Compound & Symmetry & Method & Calculated band-gap energy [eV] \\
\hline
PbYCuS$_{3}$ & No. 62 & HSE06 & 2.49 \\
Ti$_{2}$NbO$_{6}$ & No. 136 & PBE0 & 2.15 \\